Compound & Symmetry & Functional & Density of states within about 0.4 eV of the Fermi level [states/eV per atom] \\
\hline
PbAsSe & No. 52 & DFT (LDA) & 0.413 \\